compound  space group  system  functional  result
FePt₄Pd  P4/mmm  -  OFR2  D(E) averaged from about 0.2 eV below to about 0.2 eV above E_F 1.252 states/eV per atom; spin polarization near the Fermi level 3.24 %; highest spin moment of any atom 3.038 Bohr magnetons
VPtSe₄  C2/m  atomically thin sheet, 1 layer  HSE06+D3(BJ)  highest spin moment of any atom 1.302 Bohr magnetons
Hf₂ZrNbN₄  R-3m  (11-20)-oriented surface, 6.3 Å film  PBEsol+DMFT  highest long-lived on-site d-electron moment in the paramagnetic (PM) phase 0.196 Bohr magnetons; largest instantaneous d-electron local moment 1.653 Bohr magnetons; effective mass enhancement 1.044
mercuric iodide  -  V_Hg× defect in a sheet, 24-atom cell, Hg-rich  MACE-MPA-0 (machine-learned potential)  energy of formation 1.60 eV
LaZnGa₃  P2₁/m  -  GGA-PBEsol  atomic volume 19.2 Å³/atom
Ca₂TeO₅  C2/c  Te_Ca× defect, 32-atom cell, from the pure elements  MACE-MPA-0 (machine-learned potential)  energy of formation 5.80 eV
TaPt₈  I4/mmm  -  EAM (force field)  VRH shear modulus G 45.72 GPa; modulus of elasticity (Hill average) 129.2 GPa; single-crystal elastic constant C11 327.5 GPa; single-crystal elastic constant C12 189.9 GPa; single-crystal elastic constant C13 228.8 GPa; single-crystal elastic constant C33 274.2 GPa
Y₅Bi₄Se  I4/m  (110)-oriented surface, 6.9 Å film  HSE  vacuum work function 3.68 eV
Hg₄Pd₅  I4/mmm  -  MACE-MPA-0 (machine-learned potential)  atomic volume 18.1 Å³/atom
Sr₂MgAg  P4/mmm  -  PET-OMat-S (machine-learned potential)  VRH shear modulus G 11.12 GPa; modulus of elasticity (Hill average) 28.84 GPa; single-crystal elastic constant C11 34.40 GPa; single-crystal elastic constant C12 17.62 GPa; single-crystal elastic constant C13 19.61 GPa; single-crystal elastic constant C33 30.16 GPa
PtCu₆  R-3m  V_Pt× defect, 28-atom cell  SG4  D(E) averaged from about 0.4 eV below to about 0.4 eV above E_F 0.321 states/eV per atom
CaZnTeO₅  C2/c  -  mBJ  computed widest band gap in the vicinity of the Fermi level 3.628 eV; computed electronic gap between occupied and empty levels 3.628 eV
IGZO  Cm  -  GGA-PBEsol  atomic volume 11.7 Å³/atom
Mg₆VFeO₈  P4/mmm  -  GGA-PBEsol  D(E) averaged from about 0.4 eV below to about 0.4 eV above E_F 0.293 states/eV per atom; spin polarization near the Fermi level -12.32 %; highest spin moment of any atom 3.190 Bohr magnetons
Y₂Ga₂Se  R-3m  -  GGA-PBEsol  D(E) averaged from about 0.2 eV below to about 0.2 eV above E_F 0.247 states/eV per atom; VRH shear modulus G 55.20 GPa; modulus of elasticity (Hill average) 134.7 GPa; single-crystal elastic constant C11 178.9 GPa; single-crystal elastic constant C12 44.04 GPa; single-crystal elastic constant C13 48.08 GPa
Ta₃TiVC₅  I4mm  (110)-oriented surface, 8.7 Å film  GGA-PBEsol  D(E) averaged from about 0.2 eV below to about 0.2 eV above E_F 0.387 states/eV per atom